| compound | system | theory | remark | result |
|---|---|---|---|---|
| antipolar orthorhombic (Pbca) Hf0.25Zr0.75O2 with Sr on 6.25% of the cation sites and compensating vacancies on 3.12% of the O sites | stress-free, one quasi-random Zr23Hf7Sr2O62 cell | HSE06 on r2SCAN+rVV10 geometries | not checked against measurements | calculated energy band gap (counting any defect levels) 5.3 eV |
| polar orthorhombic (Pca21) HfO2 with Mg on 6.25% of the cation sites and Nb on 12.5% of the cation sites | stress-free, one quasi-random Hf26Nb4Mg2O64 cell, uniform polarization reversal through the tetragonal structure | HSE06 on r2SCAN+rVV10 geometries | the tetragonal structure is distorted | calculated energy band gap (at the transition state) 4.5 eV |
| layered hexagonal ZnS alloyed with Mg (8.33% of the cation sublattice), flat layers imposed | stress-free, one quasi-random Zn44Mg4S48 cell | LDA | the same calculation in HSE06 missed its lab check | calculated energy band gap (counting any defect levels) 1.2 eV |
| ZrO2:Er (Pca2₁, 6.25% cation-site substitution, 1.56% of O sites vacant for charge balance) | (001) film at -2% biaxial strain, one quasi-random Zr30Er2O63 cell, uniform polarization reversal with the polar and spacer layers swapping roles | HSE06 on r2SCAN+rVV10 geometries | 4f levels left out | calculated energy band gap (at the transition state) 5.1 eV |
| polar orthorhombic (Pca21) HfO2 with Ce on 6.25% of the cation sites | (001) film at +1% biaxial strain, one quasi-random Hf30Ce2O64 cell, uniform polarization reversal with oxygen crossing the cation planes, through Pbcm | HSE06 on r2SCAN+rVV10 geometries | - | calculated energy band gap (at the transition state) 3.9 eV |
| polar orthorhombic (Pca21) HfO2 with Mg on 6.25% of the cation sites and compensating vacancies on 3.12% of the O sites | (111) film at 0% biaxial strain, one quasi-random Hf30Mg2O62 cell, uniform polarization reversal with the polar and spacer layers swapping roles | HSE06 on r2SCAN+rVV10 geometries | the band's highest image may be no saddle; another path to the same state is lower | calculated energy band gap (at the transition state) 5.4 eV |
| Ag-doped, O-deficient tetragonal HfO2 (P42/nmc) with Ag on 6.25% of cation sites and compensating vacancies on 4.69% of O sites | stress-free, one quasi-random Hf30Ag2O61 cell | LDA | not checked against measurements; the tetragonal cell is distorted, and is tetragonal only on average | calculated energy band gap (counting any defect levels) 2.6 eV |
| ZrO2:La (Pca2₁, 6.25% cation-site substitution, 1.56% of O sites vacant for charge balance) | (111) film at -3% biaxial strain, one quasi-random Zr30La2O63 cell, uniform polarization reversal with the polar and spacer layers swapping roles | HSE06 on r2SCAN+rVV10 geometries | - | calculated energy band gap (at the transition state) 4.9 eV |
| polar orthorhombic (Pca21) HfO2 with Sc on 6.25% of the cation sites and compensating vacancies on 1.56% of the O sites | (111) film at -2% biaxial strain, one quasi-random Hf30Sc2O63 cell | HSE06 on r2SCAN+rVV10 geometries | not checked against measurements | calculated energy band gap (counting any defect levels) 5.0 eV |
| HfO2:Y (Pca2₁, 6.25% cation-site substitution, 1.56% of O sites vacant for charge balance) | (001) film at -1% biaxial strain, one quasi-random Hf30Y2O63 cell, uniform polarization reversal with oxygen crossing the cation planes, through Pbcm | HSE06 on r2SCAN+rVV10 geometries | - | calculated energy band gap (at the transition state) 4.9 eV |